r2SCAN+D4 gives PtV2S7 (space group C2/m) a magnetic moment per atom of 0.01 μB per atom.